Compound & Symmetry & Theory & Remark & Result \\
\hline
KMgCl3·6H2O & C2/c, no. 15 & DFT-r2SCAN & - & energy spacing of the two uppermost valence bands 0.00 eV \\
C3H12BiCl3N6S3 & Cc, no. 9 & DFT-HSE06 & - & calculated band-gap energy 4.03 eV \\
Bi3Ga & Pm-3m, no. 221 & r2SCAN+rVV10 & - & electronic density of states N(EF) with SO coupling 0.60 per eV per atom \\
Tl3HoI6 & C2 & r2SCAN+rVV10 shifted to the HSE06 gap & 4f levels left out & energy at which direct absorption first reaches 1 per micrometre 3.76 eV; calculated blueshift of the absorption onset from the bandgap 0.51 eV; energy at which direct absorption first reaches 10 per micrometre 3.88 eV; linear absorption coefficient (direct transitions, 589 nm) 0.00 per μm; theoretical maximum power conversion efficiency of a 0.5 μm thick solar cell from direct absorption 0.6 % \\